Simulation summary

Calculations on AgLuO2 (R-3m) with PBE yield a reciprocal of the direction-averaged inverse hole effective mass of 1.178 mₑ.

Calculations on YGe₂NbO₈ (I4̄) (uniaxially strained by +2% along [100], zero transverse strain) with PBEsol (remark: doubtful) yield a reciprocal of the direction-averaged inverse hole effective mass of 1.413 mₑ.

Calculations on Sr2ZrTiO6 (I4/m) with PBEsol (remark: doubtful) yield a reciprocal of the direction-averaged inverse hole effective mass of 2.103 mₑ.

With PW91, we obtain for Pb₄CdSe₃Te₂ (Cm) a reciprocal of the direction-averaged inverse hole effective mass of 0.292 mₑ.

Calculations on a 2D sheet of ordered WS₀.₅Se₁.₅ with PBEsol yield a reciprocal of the direction-averaged inverse hole effective mass of 0.410 mₑ.

Calculations on ordered W₀.₂₅Mo₀.₇₅S₂ (Imm2) with r²SCAN+rVV10 yield a reciprocal of the direction-averaged inverse hole effective mass of 0.673 mₑ.

Calculations on rock-salt baria with LDA yield a reciprocal of the direction-averaged inverse hole effective mass of 0.933 mₑ.

With optB88-vdW, we obtain for ordered WSe₀.₂₅Te₁.₇₅ (P3m1) (remark: doubtful) a reciprocal of the direction-averaged inverse hole effective mass of 1.294 mₑ.

With GLLB-SC, we obtain for beta-quartz silicon(IV) oxide (ε_biax = +1.6% in the (101̄0) plane, all other strains zero) (remark: doubtful) a reciprocal of the direction-averaged inverse hole effective mass of 3.678 mₑ.

With PBE, we obtain for ordered SrClBr₀.₅I₀.₅ (R3m) (ε_biax = +1.2% in the (0001) plane) a reciprocal of the direction-averaged inverse hole effective mass of 1.624 mₑ, a strain energy of 0.619 meV/atom and an average in-plane normal stress (+ tensile, − compressive) of 0.251 GPa.

Calculations on WGePbO₆ (P2) (external pressure of 2 GPa) with PBE yield a reciprocal of the direction-averaged inverse hole effective mass of 2.702 mₑ.

With BLYP, we obtain for ordered Ca₀.₅Sr₀.₅HfO₃ (P4/mmm) (external pressure of 3 GPa) (remark: doubtful) a reciprocal of the direction-averaged inverse hole effective mass of 1.257 mₑ.